Q: What does r2SCAN give for Bi₂O₂(SeO₄) in Ccce?
A: The electron Fröhlich parameter αe is 2.28, the binding energy of the electron polaron is 111 meV, the electron polaron mass is 0.83 m_e and the ⟨ħω_LO⟩ is 48 meV.